{"formula": "In-Zn-O in the amorphous phase (In:Zn at. ratio 1:3)", "case": "O atom (neighbours Zn at 1.92 Å (which has 3 O), Zn at 2.01 Å (4 O), Zn at 2.05 Å (4 O), Zn at 2.07 Å (6 O); 2.24 Å from the defect) at an O vacancy with one H 3.2 Å away (charge -1; as H on metal; the missing O was bonded to 4 Zn; the metals nearest to the vacant site are Zn at 1.5 Å, Zn at 1.6 Å, Zn at 2.0 Å, Zn at 2.7 Å and Zn at 3.2 Å)", "xc": "LAK on r2SCAN geometries", "remark": "such values missed their lab check; a learned potential made the glass; it may ionize in a larger cell; metals trap two of the electrons, and in HSE06 such forms are almost never as stable as charge +1", "¹⁷O QCC (C_Q) [MHz]": -2.71, "EFG asymmetry parameter η": 0.75}